Computed values

Formula & Symmetry & Method & HSE06 bulk modulus [GPa] & HSE06 shear modulus G [GPa] & E (HSE06) [GPa] \\
\hline
nickel oxide hydroxide & Cm & HSE06 & 116 & 59 & 152 \\